Computed values

crystal  symmetry  case  functional  remark  result
HgCdSeTe  No. 160  (11-20)-oriented surface, 4.6 Å film  MACE-MPA-0+D3(BJ) (machine-learned potential)  -  specific surface energy 0.28 J m-2
NbNa2SbO6  No. 146  -  PBE  -  K0 74 GPa
natrite (Na2CO3)  -  substitutional Al impurity at the C site (Al_C), 1 in 8  r2SCAN+rVV10  -  calculated maximum gap around the Fermi energy 3.916 eV; calculated energy separation between the highest filled and lowest empty states 0.000 eV
TaW2ZrSe8  Pmm2  -  LDA  -  electronic DOS in a window of about ±0.4 eV centered on the Fermi energy 0.498 states/eV per atom
GaInP2  No. 156  -  r2SCAN  -  enthalpy of formation -0.40 eV/atom
GaIn2P2Sb  No. 156  -  PET-OMAD-S (machine-learned potential)  -  Voigt–Reuss–Hill shear modulus 23.99 GPa; Hill-averaged Young's modulus 63.08 GPa; C11 87.23 GPa; C12 42.35 GPa; C13 34.08 GPa; C33 117.7 GPa
FeCl3  -  substitutional Zr impurity at the Fe site (Zr_Fe) in a sheet, 1 in 8  HSE06  -  valence band maximum below the vacuum level 6.57 eV
Cd4SSeTe2  No. 160  -  PBE  -  calculated energy separation between the highest filled and lowest empty states 0.095 eV
In2NAs  No. 156  (11-20)-oriented surface, 7.7 Å film  PET-OMat-S (machine-learned potential)  -  specific surface energy 0.20 J m-2
AuPt  No. 187  (11-20)-oriented surface, 6.9 Å film  PBEsol  -  mean nearest-neighbour (NN) spacing 2.652 angstrom; distance between the top and bottom atomic planes of the slab 5.615 angstrom; minimum interatomic distance 2.556 angstrom
AlGaP2  No. 26  (010)-oriented surface, 20.0 Å film  PBEsol  -  valence band maximum below the vacuum level 5.42 eV
WB  No. 15  neutral O interstitial (O_i), 32-atom cell  r2SCAN  -  electronic DOS in a window of about ±0.4 eV centered on the Fermi energy 0.285 states/eV per atom
Ru  No. 225  Co on a lattice site (Co_Ru), 1 in 27  PBEsol  -  length of lattice vector a 3.758 angstrom; average bond length at the dopant site (12 nearest neighbors) 2.646 angstrom; change in cell volume per atom -0.822 %
CdI2-type HfS2  -  free-standing 2D crystal, 2 layers  GLLB-SC  doubtful: the result may have an error that comes from the set-up or the analysis  electron effective mass 0.44 mₑ
L12 Co3Ti  No. 221  (111)-oriented surface, 8.2 Å film  PBEsol  -  specific surface energy 2.62 J m-2
Al2Cu  Immm  (110) surface, 4.5 Å film  MACE-MPA-0 (machine-learned potential)  -  specific surface energy 0.66 J m-2